Simulation summary

Q: What does r2SCAN+D4 give for (PCl₃)(PIBr₂Cl₂) (Cm)?
A: The density is 2.50 g/cm³.

Q: What does r2SCAN give for EuB₂O₄ (Fdd2) (remark: the magnetic order is undecided)?
A: The largest atomic moment is 6.76 μB, the magnetisation is 0.93 T and the lead of parallel spins over the best other order is 0.0 meV per magnetic atom.